Calculations on GaTa in Cmmm with rSCAN yield a density of states within about 0.2 eV of the Fermi level of 0.357 states/eV per atom and a mean Fermi velocity of 6.085 10⁵ m/s.
With DFT-LDA, we obtain for CdSn2O3 in C2/m (+1.2% [010] uniaxial strain) a calculated band gap of 1.0 eV.
With SCAN, we obtain for NbVW2 in P2/m (-2.4% [010] uniaxial strain) a density of states within about 0.2 eV of the Fermi level of 0.747 states/eV per atom and a mean Fermi velocity of 5.218 10⁵ m/s.
Calculations on a sheet of ordered InSe0.5S0.5 (biaxially strained in plane by +1%) with PBE+D4 (remark: doubtful) yield an electron affinity of 4.5 eV.